{"compound": "monoclinic LaNbO6Ti", "space_group": "C2", "method": "r2SCAN", "hole mass (at 7° from c) [m_e]": 2.9, "hole mass (at 7° from the normal to the bc plane) [m_e]": 5.4, "hole mass (along b) [m_e]": 6.5}
{"compound": "monoclinic BaO12Ti6", "space_group": "C2/m", "method": "r²SCAN+U", "hole mass (along b) [m_e]": 3.2, "hole mass (at 16° from a) [m_e]": 17, "hole mass (at 16° from the normal to the ab plane) [m_e]": 28}
{"compound": "hexagonal BiLiNa2", "space_group": "P63/mmc", "method": "r²SCAN+rVV10", "hole mass (in the ab plane) [m_e]": 0.58, "hole mass (along c) [m_e]": 7.7}
{"compound": "monoclinic CrLi4O6Sc", "space_group": "C2", "method": "r²SCAN+U", "hole mass (at 13° from the normal to the bc plane) [m_e]": 4.6, "hole mass (along b) [m_e]": 6.3, "hole mass (at 13° from c) [m_e]": 15}
{"compound": "weberite calcium pyroantimonate", "method": "r2SCAN", "hole mass (along c) [m_e]": 1.6, "hole mass (along b) [m_e]": 1.9, "hole mass (along a) [m_e]": 9.5}
{"compound": "rhombohedral magnesium orthoborate (Mg3(BO3)2)", "space_group": "R-3c", "method": "r2SCAN", "hole mass (in the ab plane) [m_e]": 1.1, "hole mass (along c) [m_e]": 20}
{"compound": "triclinic C2Cl3Cs2NO5Ru", "space_group": "P-1", "method": "r2SCAN", "hole mass (at 9° from a) [m_e]": 32}
{"compound": "monoclinic potassium amidozincate (K2Zn(NH2)4)", "space_group": "P21/c", "method": "r2SCAN", "hole mass (at 5° from the normal to the ab plane) [m_e]": 6.4, "hole mass (along b) [m_e]": 29, "hole mass (at 5° from a) [m_e]": 30}
{"compound": "triclinic C15H14F2O3S", "space_group": "P-1", "method": "r²SCAN+rVV10", "hole mass (along a) [m_e]": 7.1}
{"compound": "monoclinic BaS6Sn3", "space_group": "P21/m", "method": "r²SCAN+rVV10", "hole mass (along b) [m_e]": 1.2, "hole mass (at 5° from c) [m_e]": 2.5, "hole mass (at 5° from the normal to the bc plane) [m_e]": 16}
{"compound": "orthorhombic BiBrO2Ra", "space_group": "Cmcm", "method": "r²SCAN+rVV10", "hole mass (along a) [m_e]": 1.4, "hole mass (along c) [m_e]": 3.3, "hole mass (along b) [m_e]": 43}
{"compound": "rhombohedral LaRbSSe", "space_group": "R3m", "method": "r²SCAN+rVV10", "hole mass (in the ab plane) [m_e]": 0.97, "hole mass (along c) [m_e]": 4.4}
{"compound": "monoclinic C8H7Co2O6P", "space_group": "Cc", "method": "r²SCAN+rVV10", "hole mass (along c) [m_e]": 2.8}
{"compound": "trigonal zinc fluorosilicate (ZnSiF6)", "space_group": "P-31c", "method": "r2SCAN", "hole mass (in the ab plane) [m_e]": 5.7, "hole mass (along c) [m_e]": 5.3}
{"compound": "orthorhombic vanadium dioxyfluoride (VO2F)", "space_group": "Pbcm", "method": "r²SCAN+rVV10", "hole mass (along b) [m_e]": 1.4, "hole mass (along a) [m_e]": 7.2, "hole mass (along c) [m_e]": 8.3}
{"compound": "monoclinic GdKSe4Si", "space_group": "P21", "method": "r²SCAN+rVV10", "hole mass (along b) [m_e]": 0.33, "hole mass (at 6° from the normal to the bc plane) [m_e]": 4.6, "hole mass (at 6° from c) [m_e]": 9.6}
{"compound": "monoclinic CuHgMn2O6", "space_group": "C2/m", "method": "r²SCAN+U", "hole mass (along b) [m_e]": 1.5, "hole mass (along a) [m_e]": 5.2}
{"compound": "Ba2GeO2Te2", "space_group": "P21/m", "method": "r²SCAN+rVV10", "hole mass (along b) [m_e]": 0.49, "hole mass (at 2° from c) [m_e]": 3.2}
{"compound": "rhombohedral CrHPS", "space_group": "R3m", "method": "r²SCAN+rVV10", "hole mass (in the ab plane) [m_e]": 1.2, "hole mass (along c) [m_e]": 2.8}
{"compound": "monoclinic Mg2Te3Zn", "space_group": "Cc", "method": "r²SCAN+rVV10", "hole mass (at 6° from the normal to the ab plane) [m_e]": 0.61, "hole mass (along b) [m_e]": 0.86, "hole mass (at 6° from a) [m_e]": 0.97}
{"compound": "monoclinic AlGaHgSe2Te2", "space_group": "C2", "method": "r²SCAN+rVV10", "hole mass (at 8° from a) [m_e]": 0.19, "hole mass (along b) [m_e]": 0.71, "hole mass (at 8° from the normal to the ab plane) [m_e]": 1.9}
{"compound": "monoclinic Br6CaCsTi", "space_group": "C2", "method": "r²SCAN+U+rVV10", "hole mass (at 9° from a) [m_e]": 5.2, "hole mass (along b) [m_e]": 11, "hole mass (at 9° from the normal to the ab plane) [m_e]": 18}
{"compound": "K2NiF4-type cesium tetrachlorocadmate", "space_group": "I4/mmm", "method": "r²SCAN+rVV10", "hole mass (in the ab plane) [m_e]": 1.0, "hole mass (along c) [m_e]": 31}
{"compound": "triclinic C3H9AsN6O4", "space_group": "P-1", "method": "r²SCAN+rVV10", "hole mass (at 3° from the normal to the bc plane) [m_e]": 4.7, "hole mass (at 12° from the normal to the ac plane) [m_e]": 20}